Calculated properties

Crystal	Space group	Method	Formation enthalpy [eV atom⁻¹]
N3 Nb1 Ti1 Zr1	#44	MACE-MPA-0 (machine-learned potential)	-1.5
Cu4 Si1	#87	r²SCAN	0.0
Ag1 Au2 Mg2 Y2 Zn1	#115	HSE06	-0.6
SrAl2Te4	I422	r²SCAN	-1.0